Within r2SCAN+U, K2TlNiF6 in R-3, no. 148 is found to have a shortest Ni–F distance of 1.96 Å, a shortest Tl–F distance of 2.19 Å and a shortest K–F distance of 2.64 Å.